Simulation summary

When the reaction B-O + H2 → B-H + H-O of one molecule with one B-O bond in BPSG with an atomic ratio B:P:Si = 3:2:14 (modeled as Si28B6P4O75) (for cleavage of one typical 1.35 Å bond between the B under attack (bound to 3 O) and the departing O (bound to 1 B and 1 Si, bond angle 142°)) is calculated with r²SCAN+rVV10 (remark: the glass is a bond-switching model), the ΔZPE of the pre-reaction complex (vs. free molecule + bare glass) is 0.06 eV, the zero-point energy correction to the transition-state energy relative to the free gas and the empty glass is 0.14 eV and the change in zero-point energy on reaction (from the free molecule and the empty glass) is 0.25 eV. When the reaction Al-O + NH3 → Al-NH2 + H-O of one molecule with one Al-O bond in Zr2Al2O7 with an amorphous structure (one representative site: d(Al–O) = 1.96 Å, attacked Al neighbors 5 O, leaving O neighbors 1 Al + 2 Zr, ∠Al–O–X = 102°, 139° from this bond) is calculated with r²SCAN+rVV10 (remark: a learned potential made the glass; other bonds change too), the ΔZPE of the pre-reaction complex (vs. free molecule + bare glass) is 0.17 eV. When the reaction Si-C + CH3OH → Si-OCH3 + H-C of one molecule with one Si-C bond in amorphous Si36N22C28H54 (SiCN:H, [H] = 39 at.%) (for one 1.92 Å Si–C bond selected for low transition-state energy, attacked Si coordinated by 2 N and 2 C, leaving C by 1 H and 3 Si, at 93°, 102° and 146° to the breaking bond) is calculated with r²SCAN+rVV10 (remark: the glass is a bond-switching model), the ΔZPE of the pre-reaction complex (vs. free molecule + bare glass) is 0.02 eV, the zero-point energy correction to the transition-state energy relative to the free gas and the empty glass is -0.08 eV and the change in zero-point energy on reaction (from the free molecule and the empty glass) is 0.08 eV. When the reaction Si-N + HF → Si-F + H-N of one molecule with one Si-N bond in Si2N2O with an amorphous structure (one bond chosen for a low-lying TS, d(Si–N) = 1.75 Å, ∠Si–N–Si = 115° and 154° from this bond, 4 N on the attacked Si, 3 Si on the leaving N) is calculated with r²SCAN+rVV10 (remark: a learned potential made the glass), the ΔZPE of the pre-reaction complex (vs. free molecule + bare glass) is 0.07 eV. We ran r²SCAN+rVV10 on the reaction Si-O + HF → Si-F + H-O of one molecule with one Si-O bond in organosilicate glass (SiCOH) with CH3/Si = 1 (Si22C22O33H66 model) (one bond selected for low ETS, r = 1.63 Å, θ(Si–O–Si) = 132°, nearest neighbors of attacked Si: 3 O and 1 C, of leaving O: 2 Si) (remark: the glass is a bond-switching model) and found that its ΔZPE of the pre-reaction complex (vs. free molecule + bare glass) is 0.07 eV and its change in zero-point energy on reaction (from the free molecule and the empty glass) is 0.09 eV. We ran r²SCAN+rVV10 on the reaction Si-H + H2O → Si-OH + H2 of one molecule with one Si-H bond in amorphous Si46N32C26H28 (SiCN:H, [H] = 21 at.%) (at a 1.48 Å scissile bond chosen as representative, where the attacked silicon has 1 H, 1 N and 2 C ligands and the leaving hydrogen binds 1 Si) (remark: the glass is a bond-switching model; this glass's gap and easiest reactions may be those of defects) and found that its ΔZPE of the pre-reaction complex (vs. free molecule + bare glass) is 0.07 eV, its zero-point energy correction to the transition-state energy relative to the free gas and the empty glass is -0.02 eV and its zero-point contribution to the reaction energy (referenced to the isolated molecule and the empty glass, by-product in the gas phase) is -0.15 eV. When the reaction Si-O + HBr → Si-Br + H-O of one molecule with one Si-O bond in bridged organosilica glass (SiCOH) with 25% CH2 and 75% O bridges (simulated as Si32C16O48H32) (a single typical 1.6 Å bond between the attacked Si (bound to 4 O) and the leaving O (bound to 2 Si, bond angle 158°)) is calculated with r²SCAN+rVV10 (remark: the glass is a bond-switching model), the ΔZPE of the pre-reaction complex (vs. free molecule + bare glass) is 0.05 eV. We ran r²SCAN+rVV10 on the reaction Si-N + H2O → Si-OH + H-N of one molecule with one Si-N bond in amorphous SiOCN with 11% H (modelled as Si40O40N18C10H14) (at one 1.73 Å bond picked for a low transition state, with the attacked Si bonded to 2 O, 1 N and 1 C, and the leaving N to 3 Si at angles of 107° and 135° to the bond) (remark: the glass is a bond-switching model) and found that its ΔZPE of the pre-reaction complex (vs. free molecule + bare glass) is 0.08 eV. We ran r²SCAN+rVV10 on the reaction Hf-O + CH3OH → Hf-OCH3 + H-O of one molecule with one Hf-O bond in HfO2 with an amorphous structure (one typical site: 2.17 Å bond, attacked Hf with 7 O neighbors, leaving O with 4 Hf neighbors, angles to the bond 101°, 106° and 130°) (remark: a learned potential made the glass; other bonds change too) and found that its ΔZPE of the pre-reaction complex (vs. free molecule + bare glass) is 0.17 eV. When the reaction Si-O + NH3 → Si-NH2 + H-O of one molecule with one Si-O bond in Si4O5N2 with an amorphous structure (attack at Si bearing 3 O and 1 N, leaving O 2-fold coordinated by Si with a 91° bond angle, one 1.67 Å bond chosen for low TS and product energies) is calculated with r²SCAN+rVV10 (remark: a learned potential made the glass; other bonds change too; the molecule is no longer intact at the start), the ΔZPE of the pre-reaction complex (vs. free molecule + bare glass) is 0.17 eV. We ran r²SCAN+rVV10 on the reaction Na-O + H2O → Na-OH + H-O of one molecule with one Na-O bond in Na2Si2O5 with an amorphous structure (at one 2.2 Å bond picked for a low transition state and for a low product, with the attacked Na bonded to 3 O, and the leaving O to 1 Si and 2 Na at angles of 87° and 145° to the bond) (remark: a learned potential made the glass; other bonds change too) and found that its ΔZPE of the pre-reaction complex (vs. free molecule + bare glass) is 0.08 eV. We ran r²SCAN+rVV10 on the reaction Si-O + HF → Si-F + H-O of one molecule with one Si-O bond in amorphous SiO2 of low density (at one 1.62 Å bond picked as typical, with the attacked Si bonded to 4 O, and the leaving O to 2 Si at an angle of 125° to the bond) (remark: the glass is a bond-switching model) and found that its ΔZPE of the pre-reaction complex (vs. free molecule + bare glass) is 0.09 eV. When the reaction Zr-O + HCl → Zr-Cl + H-O of one molecule with one Zr-O bond in ZrO2 with an amorphous structure (local geometry of one site selected for a low transition state: Zr–O 2 Å, Zr–O–Zr 146°, 6 O nearest neighbours at the attacked Zr, 2 Zr at the leaving O) is calculated with r²SCAN+rVV10 (remark: a learned potential made the glass; other bonds change too), the ΔZPE of the pre-reaction complex (vs. free molecule + bare glass) is 0.09 eV. We ran r²SCAN+rVV10 on the reaction Si-O + H2 → Si-H + H-O of one molecule with one Si-O bond in Si36F8O68 model of FSG (SiOF) containing 7 atom % F (a single typical 1.62 Å bond between the attacked Si (bound to 4 O) and the leaving O (bound to 2 Si, bond angle 150°)) (remark: the glass is a bond-switching model) and found that its ΔZPE of the pre-reaction complex (vs. free molecule + bare glass) is 0.03 eV, its zero-point energy correction to the transition-state energy relative to the free gas and the empty glass is 0.13 eV and its change in zero-point energy on reaction (from the free molecule and the empty glass) is 0.26 eV. We ran r²SCAN+rVV10 on the reaction Si-Si + H2O → Si-OH + H-Si of one molecule with one Si-Si bond in amorphous hydrogenated silicon carbide (a-SiC:H) containing 42 at.% hydrogen (Si40C44H60 model) (at one 2.39 Å bond picked for a low transition state, with the attacked Si bonded to 2 C and 2 Si, and the leaving Si to 1 H, 2 C and 1 Si at angles of 98°, 116° and 116° to the bond) (remark: the glass is a bond-switching model) and found that its ΔZPE of the pre-reaction complex (vs. free molecule + bare glass) is 0.05 eV, its zero-point energy correction to the transition-state energy relative to the free gas and the empty glass is -0.01 eV and its change in zero-point energy on reaction (from the free molecule and the empty glass) is 0.05 eV. When the reaction Si-N + H2 → Si-H + H-N of one molecule with one Si-N bond in Si44N62H26 supercell representing amorphous SiN:H with 20 at% H (one bond chosen for a low-lying TS, d(Si–N) = 1.75 Å, ∠Si–N–Si = 116° and 133° from this bond, 4 N on the attacked Si, 3 Si on the leaving N) is calculated with r²SCAN+rVV10 (remark: the glass is a bond-switching model), the ΔZPE of the pre-reaction complex (vs. free molecule + bare glass) is 0.12 eV.